Calculated properties

Na4SnO4 [P-1], -4.5% uniaxial strain along [001] by GGA-PBEsol → energy relative to the unstrained cell 4.981 meV/atom, uniaxial stress, positive in tension -2.234 GPa
ordered Ge₀.₇₅Si₀.₂₅O₂ [Cmmm, no. 65], (001) in-plane biaxial strain of +3%, no out-of-plane cell relaxation by GGA-PBEsol → energy relative to the unstrained cell 21.28 meV/atom, mean in-plane stress, positive in tension 11.89 GPa
trigonal Te, -1% equibiaxial strain in (0001) by r²SCAN → calculated smallest direct gap 0.489 eV [measured: unstrained Te (P3121): band gap = 0.33 eV (298 K)]
ordered In₀.₂Ga₀.₈N [Imm2, no. 44] by LDA → mean electron effective mass 0.13 electron masses